* CaMgSe2 (R-3m): r2SCAN+rVV10 calculated E<sub>g</sub>^dir 3.48 eV
* Ca<sub>2</sub>Ti<sub>3</sub>O<sub>8</sub> (R-3m): HSE06 hybrid DFT calculated E<sub>g</sub>^dir 4.33 eV
* PbSb2O6-type SrSb2O6 (P-31m): HSE06 hybrid DFT calculated E<sub>g</sub>^dir 5.06 eV
* CaAlO(BO<sub>3</sub>) (Ccc2): HSE06 hybrid DFT calculated E<sub>g</sub>^dir 6.59 eV